Computed values

DFT (PBEsol) run on orthorhombic ordered Zr0.5Ti0.5Si2 (F222, No. 22), (110)-oriented surface, 8.6-Å-thick slab finished: work function = 4.03 eV
DFT (PBE) run on cubic TiPtSi (F-43m, No. 216), Cu_Pt center, 1/8 substitution finished: cell parameter a = 5.873 Å, average nearest-neighbor distance at the 8-coordinate dopant site = 2.500 Å, change in average atomic volume = -1.127 %
MACE-MPA-0 (machine-learned potential) run on cubic perovskite potassium tantalate, N_O center, 1/24 substitution finished: substitution energy E_sub = 4.79 eV
CHGNet 0.3.0 (machine-learned potential) run on marcasite-type ruthenium diphosphide, (100)-oriented surface, 7.7-Å-thick slab finished: surface energy σ = 1.12 J/m^2